Computed values

When a polar-face SiO$_{2}$/4H-SiC structure with one Si atom near the interface replaced by C (1.4 Å into the 4H-SiC from interface 2, the C face, (000-1), of 4H-SiC against SiO2) is calculated with TASK (remark: one site in one model; a metastable level in HSE06; includes a wider rearrangement of the stack; the same calculation in HSE06 missed its lab check), the Fermi level above the 4H-SiC VBM at which charge states +2 and +1 have equal formation energy is 0.85 eV.